DFT results

a-InGaZnO₄ (cooling rate 3 K/ps), O atom (bonded to 1 Ga and 2 Zn; 3.70 Å from the defect) at interstitial H (charge -1; as a hydroxyl; nearest metals Ga at 2.4 Å, Zn at 2.5 Å, Zn at 2.9 Å, Zn at 2.9 Å and Ga at 3.1 Å)
functional: r2SCAN
remark: such values missed their lab check; a learned potential made the glass; metals trap two of the electrons, and in HSE06 such forms are almost never as stable as charge +1
nuclear quadrupole coupling constant C_Q of ¹⁷O: 3.49 MHz
quadrupolar asymmetry parameter ηQ: 0.43